## MgZnGe in P4/nmm
r2SCAN meta-GGA results
absorption of a small sphere in water (400 to 700 nm): 3.6 μm²/μm³
absorption of a small sphere in water (700 to 1350 nm): 5.6 μm²/μm³

## Nb3WMo in C2/m
r2SCAN meta-GGA results
formation energy: -0.06 eV per atom

## Zr2IrGa2 in P4/mnc
r2SCAN meta-GGA results
states at the Fermi level per eV per atom of its element (Zr 4d): 0.23
states at the Fermi level per eV per atom of its element (Ir 5d): 0.15
states at the Fermi level per eV per atom of its element (Ga 4s): 0.003
states at the Fermi level per eV per atom of its element (Ga 4p): 0.049

## La3RuC4 in C2/m
r2SCAN meta-GGA results
colour CIELAB (L*): 73
colour CIELAB (a*): 3
colour CIELAB (b*): 10
colour CIELAB (C*): 11

## Bi6ScNb3O18 in P1
r²SCAN shifted to the HSE06 gap results
refractive index at long wavelengths: 2.30
electronic permittivity: 5.31
refractive index at 589 nm: 2.38
birefringence at long wavelengths: 0.058
birefringence at 589 nm: 0.068
Abbe number: 24

## NdMnSi in P4/nmm
r2SCAN meta-GGA results
volume: 21.0 Å³ per atom

## VWRhPt in Pmmm
r2SCAN meta-GGA results
mean Bader charge (V): 1.13 e
mean Bader charge (W): 0.67 e
mean Bader charge (Rh): -0.62 e
mean Bader charge (Pt): -1.18 e

## Sr2Pt4Sb3As in P-4m2
r2SCAN meta-GGA results
calculated band gap with spin-orbit coupling: 0.00 eV

## Ti5Rh6Sn in Immm, Sn-119 Moessbauer spectrometry
r2SCAN meta-GGA results
isomer shift against CaSnO3 or SnO2 (Sn): 1.35 mm/s
quadrupole splitting (Sn): -0.36 mm/s
field gradient Vzz (Sn): 3.94 ×10²¹ V/m²
field gradient's asymmetry (Sn): 0.77

## LaRuSiN in P4/nmm
r2SCAN meta-GGA results
quadrupole coupling size (N): 0.495 MHz
highest NQR line (N): 0.371 MHz

## Ca3IrGa3Ge2 in P-62m
r2SCAN meta-GGA results
states at Fermi level with spin-orbit coupling: 0.62 per eV per atom

## C10H12N2O7 in P1
r²SCAN+rVV10 results
electrons per atom (filled shells, C 2p): 2.5
band centre from the valence band top (filled shells, C 2p): -4.91 eV
electrons per atom (filled shells, H 1s): 0.6
band centre from the valence band top (filled shells, H 1s): -5.83 eV
electrons per atom (filled shells, O 2p): 4.7
band centre from the valence band top (filled shells, O 2p): -3.12 eV

## Y6Bi5Te in C2/m
r²SCAN+rVV10 results
interband ε2 (3 eV): 12
interband ε2 (5 eV): 9.0

## MgIn2Sn6 in C2/m
r2SCAN meta-GGA results
mean Bader charge (Mg): 1.53 e
mean Bader charge (In): 0.24 e
mean Bader charge (Sn): -0.34 e

## BaCaSn2 in Cmcm
r2SCAN meta-GGA results
mean Bader basin volume (Ba): 30.3 Å³
mean Bader basin volume (Ca): 17.2 Å³
mean Bader basin volume (Sn): 44.8 Å³

## HfW2Mn9 in R-3m
r2SCAN meta-GGA results
calculated band gap with spin-orbit coupling: 0.00 eV